PtAl2(110) (CaF2 structure) with 1 O_ads per cell, slab supercell with a 148 Å² surface area per side by r²SCAN -> mean Al-O bond length between added atoms and the substrate 1.72 Å
Si–C bond scission in Si(CH3)2(OH)-CH3, a molecular model of low-k organosilicate glass, via acidic hydrolysis with H3O⁺ in water, dissociative reaction path, 1 M etchant, 3 added explicit waters by ωB97M-V/SMD//B3LYP-D4 (remark: this method missed its lab check; in ωB97M-V/SMD it lies below a neighboring minimum, so is no barrier from that side; probably too high, as the hydronium must stay beside the bond) -> Gibbs energy of the second transition state relative to the separated reactants (H transfer, 25 °C) 111.2 kJ/mol
Si(111) with a full layer of H, one on each top Si atom, etch step (*Si)GeH2F + HF(g) → *SiH + GeH2F2(g) (HF breaking the last Ge-Si back bond), surface unit cell of 1.15 nm² by ωB97M-V//r2SCAN+rVV10 with a CCSD(T) cluster correction (remark: not checked against measurements) -> adsorption energy before reaction (negative if bound) -0.38 eV, reaction energy (from the separated reactants to the separated products) -0.15 eV, reaction energy (from the separated reactants to the adsorbed products, before desorption) -0.28 eV, desorption energy of the gaseous product 0.13 eV
Hf-substituted anatase TiO2 (1 Hf on Ti sites per 16 formula units), fully optimized at 0 GPa, space group P-4m2, anatase prototype axes, a ≤ b by GGA-PBEsol (remark: the same calculation in r2SCAN+rVV10 missed its lab check) -> soft-mode frequency along a 106 cm-1, soft-mode frequency along b 106 cm-1, soft-mode frequency along c 315 cm-1, soft-mode share of the ionic permittivity along a 0.13, soft-mode share of the ionic permittivity along b 0.13, soft-mode share of the ionic permittivity along c 0.55
clean monoclinic HfO2(001) slab, surface Hf atom (bonded to 5 O, and to 2 F of the adsorbate; 1.2 Å below the adsorbate-free surface's top heavy atom) beside reacted WF6 (split into F5OW (with O from the slab, on Hf) and F (on Hf)), surface coverage 0.95 nm⁻² by PBEsol ΔSCF on r2SCAN+rVV10 geometries (remark: its lab check passed, but had no case like this; the surface is metastable, as it has a lower form; its calibration, in a metal, may not carry over; other products may be lower; less sure for a transition metal in a compound) -> core-level Hf 4f7/2 binding energy (from the vacuum level of the adsorbate-free surface, calibrated to one measured line) 22.23 eV
reaction 3 Mo(CO)6(g) + SiH3N(CH3)2(g) → Mo3Si(s) + CH3NCH2(g) + 18 CO(g) + 2 H2(g) by rev-vdW-DF2 (remark: this method missed its lab check, putting depositions too far uphill) -> electronic reaction energy 15.28 eV, reaction free energy with each gas at 1 bar (200 °C) 2.66 eV, reaction free energy with each gas at 1 bar (300 °C) 0.28 eV, reaction free energy with each gas at 1 bar (400 °C) -2.06 eV
gas-phase reaction CH3C(O)OH + SiCl(OSiH3)3 → HCl + Si(OSiH3)3(OC(O)(CH3)), second reactant: a molecular model of a chloride; surface modeled: silica by r2SCAN-D4//ωB97X-D3(BJ) (remark: not checked against measurements) -> activation enthalpy at 298 K (from separated reactants, singlet path) 55.7 kJ/mol
adlayer of acac on Al-terminated RuAl(100), 1.07 nm² cell, acac: acetylacetonate by rev-vdW-DF2 (remark: a forced packing, past saturation) -> work function (5.6 per nm²) 4.39 eV, mean Bader charge per adsorbate (5.6 per nm²) -1.00 e